{"formula": "3R-zinc indium sulfide", "case": "Sb dopant on a S site (SbS) (next to 3 In), 6.25% Sb", "xc": "r²SCAN+D3(BJ)", "remark": "doubtful: the moment doesn't fit the electron count, so bands are partly filled on this k-mesh", "theoretical width of the largest electronic gap close to EF [eV]": 0.937, "theoretical HOMO-LUMO energy gap ΔEHL [eV]": 0.000, "measured": "undoped ZnIn2S4 (R3m): band gap 2.86 eV (300 K, direct, allowed, optical)"}
{"formula": "orthorhombic ordered Sc0.5Al0.5N", "sg": "Pna21", "case": "(010) surface plane, 13.7 Å film", "xc": "HSE06 hybrid DFT", "theoretical smallest direct gap [eV]": 3.670}
{"formula": "monoclinic ordered Ga0.5Al0.5N", "sg": "Cm", "case": "P dopant on a N site (PN) (site 2 of 6), 1 in 12", "xc": "DFT (PBEsol)", "substitutional energy [eV]": 3.15}
{"formula": "ZrTi4N5", "sg": "Immm", "case": "(001) surface, 7.6 Å film", "xc": "optB88-vdW", "density of states N(E) averaged over approximately EF ± 0.2 eV [states/eV per atom]": 0.560}
{"formula": "monoclinic Pb3 S2 Se1", "sg": "C2/m", "case": "Bi dopant on a Pb site (BiPb) (next to 3 S and 3 Se), 8.33% Bi", "xc": "DFT-LDA", "theoretical HOMO-LUMO energy gap ΔEHL [eV]": 0.000}
{"formula": "trigonal S2 Se2 V1 W1", "sg": "P3m1", "case": "neutral interstitial O (O_i), 24-atom cell, from the pure elements", "xc": "DFT (PBE)", "remark": "doubtful: it includes the strain energy of another functional's geometry", "defect formation enthalpy ΔHf [eV]": 0.09}
{"formula": "Zr2AlN", "sg": "P63/mmc", "case": "(10-10) surface, 8.4 Å film", "xc": "PET-OMAD-S (machine-learned potential)", "E_surf [J/m²]": 2.08}
{"formula": "Ti4CN3", "sg": "P4/mmm", "case": "(110) surface, 6.3 Å film", "xc": "DFT (PBEsol)", "density of states N(E) averaged over approximately EF ± 0.2 eV [states/eV per atom]": 0.338}